First-principles data

r²SCAN predicts that doubly H-occupied O vacancy in low-density a-InGaZnO4, ρ = 5.24 g cm⁻³ (remark: a learned potential made the glass; not checked against measurements) has a standard deviation over sites of the reaction energy per H for filling the vacancy from H2 gas, charge state 0 empty and 0 filled, Fermi level at the CBM of 0.16 eV and a standard deviation over sites of the reaction energy per H for filling the vacancy from H2 gas, charge state +2 empty and 0 filled, Fermi level at the CBM of 0.26 eV.
HISS predicts that an O vacancy that has trapped two H in amorphous Ga–Zn oxide of composition Ga:Zn = 1:1 (remark: a learned potential made the glass; not checked against measurements) has a standard deviation over sites of the reaction energy per H for filling the vacancy from H2 gas, charge state 0 empty and 0 filled, Fermi level at the CBM of 0.29 eV and a standard deviation over sites of the reaction energy per H for filling the vacancy from H2 gas, charge state +2 empty and 0 filled, Fermi level at the CBM of 0.36 eV.
HISS predicts that an O vacancy holding two H in amorphous In2O3 (remark: a learned potential made the glass; not checked against measurements) has a standard deviation over sites of the reaction energy per H for filling the vacancy from H2 gas, charge state 0 empty and 0 filled, Fermi level at the CBM of 0.16 eV and a standard deviation over sites of the reaction energy per H for filling the vacancy from H2 gas, charge state +2 empty and 0 filled, Fermi level at the CBM of 0.21 eV.